{"compound": "CH3N(CH)NH2/Ru(0001)", "method": "optB88-vdW//rev-vdW-DF2", "remark": "the same calculation in rev-vdW-DF2 missed its lab check", "formation energy (against CH4(g), NH3(g) and H2(g)) [eV]": 2.20}
{"compound": "Cl_O in low-density a-InGaZnO4 (5.53 g/cm³)", "system": "at an O site originally bonded to Ga at 1.86 Å, Zn at 1.96 Å, In at 2.11 Å, Fermi level at the conduction band minimum, against ½Cl2 and ½O2", "method": "r2SCAN", "remark": "a learned potential made the glass; not checked against measurements; one site in one model", "formation energy (charge +1) [eV]": 0.90}
{"compound": "CH adsorbed on Rh(111) precovered with 4.0 I per nm²", "system": "1.01 nm² cell", "method": "r2SCAN+rVV10//rev-vdW-DF2", "remark": "the same calculation in rev-vdW-DF2 missed its lab check on clean surfaces; the slab's lower magnetic state isn't used", "formation energy (against CH4(g) and H2(g)) [eV]": 0.93, "change in adsorption energy from the clean surface (positive if weaker) [eV]": 0.33}
{"compound": "Mo(C6H6)* on CN-precovered Mo(110), 4.5 CN nm⁻²", "system": "1.12 nm² cell", "method": "r2SCAN+rVV10//rev-vdW-DF2", "remark": "the same calculation in rev-vdW-DF2 missed its lab check on clean surfaces; the layer rearranges into a higher form than its reference, and a lower one may exist", "formation energy (against Mo(s), CH4(g) and H2(g)) [eV]": 5.35}
{"compound": "N dopant at the O site of amorphous In-Ga-O with cation ratio In:Ga = 1:1", "system": "at an O site originally bonded to Ga at 1.98 Å, Ga at 2.04 Å, In at 2.16 Å, In at 2.54 Å, Fermi level at the conduction band minimum, against ½N2 and ½O2", "method": "HSE06", "remark": "a learned potential made the glass; not checked against measurements, and a related check on crystals missed; a single hole may be bound too weakly; one site in one model", "formation energy (charge 0) [eV]": 4.76}
{"compound": "CH3CCHCCH2 adsorbate on RuAl(100), Al-terminated", "method": "optB88-vdW//rev-vdW-DF2", "remark": "the same calculation in rev-vdW-DF2 missed its lab check", "formation energy (against CH4(g) and H2(g)) [eV]": 4.87}
{"compound": "cyclo[CCH2CH2CHCHCH2CH2CH] ring on Al-terminated CuAl2(001) (θ phase)", "method": "r2SCAN+rVV10//rev-vdW-DF2", "remark": "the same calculation in rev-vdW-DF2 missed its lab check", "formation energy (against CH4(g) and H2(g)) [eV]": 8.16}
{"compound": "CH2C on Al/Sc-terminated Al3Sc(111)", "method": "RPBE//rev-vdW-DF2", "remark": "the same calculation in rev-vdW-DF2 missed its lab check", "formation energy (against CH4(g) and H2(g)) [eV]": 2.95}
{"compound": "single Cl-for-O substitution in an amorphous oxide with cation composition In:Ga:Zn = 3:1:1", "system": "at an O site originally bonded to Zn at 2.07 Å, In at 2.12 Å, In at 2.16 Å, In at 2.22 Å, Fermi level at the conduction band minimum, against ½Cl2 and ½O2", "method": "DD-PBE0", "remark": "a learned potential made the glass; not checked against measurements; one site in one model", "formation energy (charge +1) [eV]": 2.48}
{"compound": "incorporated water (one molecule, as H2O or two hydroxyls) in amorphous In-Ga-Zn-O with [In]:[Ga]:[Zn] = 1:3:6", "system": "at a site beside a void where it rests at charge 0 as two hydroxyls, with O bonded to Ga at 1.93 Å, Zn at 2.18 Å, In at 2.28 Å, and O bonded to Zn at 2.00 Å, Zn at 2.08 Å, Ga at 2.12 Å, Fermi level at the conduction band minimum, against water vapour", "method": "r2SCAN", "remark": "a learned potential made the glass; not checked against measurements, and a related check on crystals missed; without dispersion; one site in one model", "formation energy (charge 0) [eV]": -0.95}
{"compound": "Ir(CO)2/Ir(111)", "method": "optB88-vdW//rev-vdW-DF2", "remark": "the same calculation in rev-vdW-DF2 missed its lab check", "formation energy (against Ir(s), CH4(g), H2O(g) and H2(g)) [eV]": 2.64}
{"compound": "SiF adsorbate on NbSi2(10-12), Si-terminated", "method": "optB88-vdW//rev-vdW-DF2", "remark": "the same calculation in rev-vdW-DF2 missed its lab check", "formation energy (against HF(g), SiH4(g) and H2(g)) [eV]": -1.78}
{"compound": "Hf(NH3)CpCl2 adsorbed on Hf/N-terminated HfN(100)", "method": "optB88-vdW//rev-vdW-DF2", "remark": "the same calculation in rev-vdW-DF2 missed its lab check; the program warned about an electronic state; some starts fell apart, so it may be short-lived", "formation energy (against Hf(s), CH4(g), HCl(g), NH3(g) and H2(g)) [eV]": -1.36}
{"compound": "Co(NO) on Co/Si-terminated CoSi2(110)", "method": "rev-vdW-DF2", "remark": "this method missed its lab check", "formation energy (against Co(s), NH3(g), H2O(g) and H2(g)) [eV]": 1.37}
{"compound": "SiClI2 adsorbed on the TiSi2 (131) facet terminated by silicon and titanium (C54 structure, a axis shortest, c axis longest)", "method": "r2SCAN+rVV10//rev-vdW-DF2", "remark": "the same calculation in rev-vdW-DF2 missed its lab check; some starts fell apart, so it may be short-lived", "formation energy (against HCl(g), SiH4(g), HI(g) and H2(g)) [eV]": -4.82}
{"compound": "cyclo[CH2CH2CH2CH2CH](ads) on Al3Ti(110), Al-terminated", "method": "RPBE//rev-vdW-DF2", "remark": "the same calculation in rev-vdW-DF2 missed its lab check", "formation energy (against CH4(g) and H2(g)) [eV]": 5.12}